DFT results

## YSc2Pd3 (space group P4/mmm), (101) surface, 9.4 Å film
optB88-vdW results
calculated bandgap: 0.00 eV

## SrNiCuSi(112̄0) slab (space group P6̄m2, No. 187), 6.1 Å film
HISS results
calculated bandgap: 0.00 eV

## Ta₃Mo₈ (space group C2/m, No. 12)
rev-vdW-DF2 results
calculated bandgap: 0.00 eV

## NaC(010) slab (space group Immm, No. 71), 8.1 Å film
DFT (PBEsol) results
calculated bandgap: 3.07 eV

## GdSeO₃Cl (space group Pnma, No. 62)
HSE06 hybrid DFT results
calculated bandgap: 5.88 eV

## Mg₃Y₂Co₂(100) slab (space group Cmmm, No. 65), 7.4 Å film
HSE06 hybrid DFT results
calculated bandgap: 0.00 eV

## TiTaW2 (space group F-43m), (110) surface, 6.7 Å film
HSE12s+SOC results
calculated bandgap: 0.00 eV

## Nb₂CoIr (space group Pmn2₁, No. 31)
r2SCAN meta-GGA results
calculated bandgap: 0.00 eV

## Ti₂VMo₂(0001) slab (space group R3̄m, No. 166), 18.0 Å film
GAM results
calculated bandgap: 0.00 eV

## SrAu₅Zn(100) slab (space group I4̄m2, No. 119), 7.1 Å film
HSE06 hybrid DFT results
calculated bandgap: 0.00 eV

## RbMgMnCl₆(100) slab (space group C2, No. 5), 6.5 Å film
HSE06 hybrid DFT results
calculated bandgap: 2.16 eV

## B₅N₄P(100) slab (space group I4̄, No. 82), 12.1 Å film
mBEEF results
calculated bandgap: 0.98 eV